- intermetallic BaSrPdMg in R3m: PBEsol formation energy from the elements -0.3 eV atom⁻¹
- CdNSe₃ in R3̄: rVV10 volume per atom 22 A^3/atom
- intermetallic CuAuAg₄ in C2/m: SOGGA volume per atom 16 A^3/atom
- SrZn2AlGe in I4mm: LAK electronic density of states near the Fermi level (within about 0.2 eV) 0.228 states/eV per atom
- RbPN2 in Fd-3m: PBEsol lowest optical-branch frequency at the BZ center (negative for an imaginary mode) -115.6 cm-1, mean clamped-ion dielectric constant 4.570, static refractive index n(0) averaged over directions 2.138, linear birefringence (e-ray index minus o-ray index) 0.000
- Hf₂Se₄BrCl₃ in P1: rVV10 volume per atom 26 A^3/atom
- In₃Al₃Sb₂As₄ in P3m1, -1% (112̄0) biaxial strain: MACE-MPA-0 (machine-learned potential) E_strained − E_unstrained 1.792 meV atom⁻¹, mean in-plane stress σ_∥ (positive = tensile) -1.014 GPa
- Rb₂VF₄ (rubidium vanadium fluoride) in I4/mmm, -1% (001) biaxial strain: LDA magnetic moment per atom 0.0 Bohr magnetons per atom
- Sn₂Si₈GeC in Cm: PET-OMat-S (machine-learned potential) volume per atom 21 A^3/atom
- Y₄BNS₂ in P2/m: rVV10 calculated E_gap 0.0 eV
- intermetallic Hf₂PdIr in Fm3̄m: r²SCAN calculated E_gap 0.0 eV
- Mg₂ZnCdTe₄ (magnesium zinc cadmium telluride) in I4̄: MACE-MPA-0 (machine-learned potential) lowest optical-branch frequency at the BZ center (negative for an imaginary mode) 44.17 cm-1
- Mg₃ZnY₂Si₄ (magnesium zinc yttrium silicide) in Fmmm: HSE12 calculated E_gap 0.0 eV
- Ni₄SnSiO₈ in F4̄3m, under 4 GPa pressure: r2SCAN+rVV10 volume per atom 10 A^3/atom
- intermetallic ZrAu₂Zn in P4/mmm: LDA+SOC electronic density of states near the Fermi level (within about 0.2 eV) 0.585 states/eV per atom
- MnW₃B₈ (manganese tungsten boride) in Fmmm: r²SCAN (remark: not the ground state; doubtful: the cell and its end members may not have kept one structure) energy of mixing ΔE_mix (reference states: MnB₂ and WB₂, both in space group P6/mmm) -41.93 meV atom⁻¹